Computed values

With HSE06 ΔSCF on r2SCAN+rVV10 geometries, we obtain for a Cl atom (in Cl3Ti; bonded to Ti, and to 2 Zr of the surface) of the adsorbed product of the step TiCl3* → TiCl2* + Cl* (earlier: TiCl4 dissociates at its bond to Cl) on clean (-111)-oriented monoclinic ZrO2 surface (coverage 0.75 per nm²) (remark: its lab check passed, but had no case like this; the product may have lower forms) a binding energy Eb of the chlorine 2p3/2 level with respect to the vacuum level of the surface without adsorbates (calibrated to one measured line) of 203.58 eV.
With DFT-r2SCAN, we obtain for a scandium atom occupying a hafnium lattice site paired with a copper interstitial in monoclinic HfO2 (charge +2) a Bader partial charge q on one hafnium atom lying 3.1 Å from the defect center of 2.67 e, a Bader partial charge q on one oxygen atom lying 3.2 Å from the defect center of -1.34 e, a Bader partial charge q on one hafnium atom lying 3.4 Å from the defect center of 2.67 e, a Bader partial charge q on one oxygen atom lying 3.6 Å from the defect center of -1.36 e, a Bader partial charge q on one hafnium atom lying 3.9 Å from the defect center of 2.61 e and a Bader partial charge q on one oxygen atom lying 4.1 Å from the defect center of -1.36 e.
Calculations on Zn on Ti's site in amorphous Ti42Si8N50 (mean over sites) with DFT-r2SCAN (remark: not checked against measurements; a learned potential made the glass; sites were chosen for an easy hop of the host's atom) yield a binding energy to a neighboring Ti vacancy (positive = attractive) of 0.21 eV and a vacancy exchange barrier with a neighboring Ti vacancy of 0.31 eV.
With DFT-r2SCAN, we obtain for a rhenium atom occupying a silicon lattice site in Pd2Si (#189) (the lowest of the inequivalent sites, rich limits set by the pure elements or spontaneous vacancies, ignoring other compounds) (remark: not checked against measurements) a solution energy of Re under Pd-rich conditions, relative to bulk Re of 2.23 eV and a solution energy of Re under Si-rich conditions, relative to bulk Re of 4.30 eV.
With HSE06 on r2SCAN geometries, we obtain for an O atom (bonded to 2 In and 1 Ga; to 1 In and 2 Ga without the defect; 3.13 Å from the defect) at an O vacancy (charge +2; the missing O was bonded to 1 In and 2 Ga; nearest metals In at 2.1 Å, Ga at 2.2 Å, Ga at 2.4 Å, Ga at 3.0 Å and Ga at 3.7 Å) in amorphous indium-gallium oxide (1:2 In:Ga) (remark: such values missed their lab check; a learned potential made the glass; includes a lasting rearrangement of the glass) a ¹⁷O quadrupolar coupling constant C_Q of 2.07 MHz.
Calculations on an O atom (bonded to 2 Ga and 1 Zn; 3.55 Å from the defect) at interstitial H (charge -1; as a hydroxyl; nearest metals Zn at 2.4 Å, Ga at 2.4 Å, Ga at 2.4 Å, Ga at 2.5 Å and Ga at 2.7 Å) in amorphous In-Ga-Zn oxide (In:Ga:Zn = 1:4:1) with DFT-r2SCAN (remark: such values missed their lab check; a learned potential made the glass; metals trap two of the electrons, and in HSE06 such forms are almost never as stable as charge +1; includes a lasting rearrangement of the glass) yield a ¹⁷O quadrupolar coupling constant C_Q of 4.07 MHz and an electric field gradient asymmetry parameter of 0.12.
With DFT-r2SCAN, we obtain for a carbon atom occupying a nitrogen lattice site paired with a missing boron atom in BN (#216) (charge 0, C3v symmetry, atom: the defect's C, with 3 B as neighbours) a largest principal self-force constant with all other atoms frozen of 42.4 eV/Å², a middle eigenvalue of the on-site force-constant matrix with all other atoms held fixed of 41.9 eV/Å² and a smallest eigenvalue of the on-site force-constant matrix with all other atoms held fixed of 14.9 eV/Å².
Calculations on the third intermediate in the aqueous cleavage of the Si-N bond of Si(NH2)F2-N(SiH3)2 (a cluster model of silicon nitride) by HF with HCl (3 further explicit waters, etchant at 1 mol/L, its parts already together, associative path; at this point: adduct) with B3LYP-D4/C-PCM yield a Si–N(leaving group) distance of 1.963 Å, a Si-O bond length (entering group) of 1.826 Å and a ∠(new ligand–central atom–leaving group) of 91 °.
With RPBE//rev-vdW-DF2, we obtain for the reaction SiF2I2* → SiFI2* + F* on Si/Ti-terminated Ti5Si3(0001) (remark: the program warned about an electronic state; an adsorbate has partly split; the barrier may be too low, as DFT didn't follow the whole path; it probably has a faster way to split) an activation barrier relative to the adsorbed reactant of 0.14 eV.
Calculations on the reaction Al(dmap)(CH3)2* → Al(dmap)(CH3)* + CH3* on Al/Cu-terminated θ-CuAl2(101) (dmap: 1-dimethylamino-2-propoxide) with optB88-vdW//rev-vdW-DF2 (remark: the same calculation in rev-vdW-DF2 missed its lab check; the surface itself rearranges) yield an activation barrier relative to the adsorbed reactant of 0.62 eV and an ETS relative to the gas-phase reactant of -0.98 eV.
Calculations on 3C-SiC (space group F-43m) doped with 1.5×10²¹ cm⁻³ Mn occupying 3.12% of the C sites (periodic array of neutral dopants, at the undoped r2SCAN lattice, site symmetry m, no spin-orbit coupling) with LAK on r2SCAN geometries (remark: not checked against measurements; another form is close in energy, and other methods may prefer it; the valence band edge is ill-defined) yield a computed E − E_VBM of the second-lowest minority-spin impurity band in the gap, band average of 1.21 eV, a computed bottom of the second-lowest minority-spin impurity band in the gap above the valence band edge of 1.07 eV, a computed E_top − E_VBM of the second-lowest minority-spin impurity band in the gap of 1.26 eV, a filling of the second-lowest minority-spin dopant-induced band in the gap of 100 %, a localisation on Mn of the second-lowest minority-spin in-gap impurity band of 62 % and a contribution from atoms neighbouring the Mn impurity to the second-lowest-lying minority-spin defect band in the gap of 13 %.
With DFT-PBEsol, we obtain for the band of the umbrella of CH3 bonded to N (2 modes per cell) at the reacting site before the step N-Hf(NH2)(NEtMe)2* + NH3 → N-Hf(NH2)2(NEtMe)* + HNEtMe (earlier: Hf(NEtMe)4 binds at N-H and loses NEtMe as HNEtMe, then NH3 replaces the grafted group's NEtMe with NH2, releasing HNEtMe) on β-Si3N4(0001) surface terminated with 6.0 NH2 and 6.0 NH per nm² (1.5 nm² cell) (remark: not checked against measurements) an IR intensity per cell from the dynamic dipole normal to the surface of 0.0 km/mol.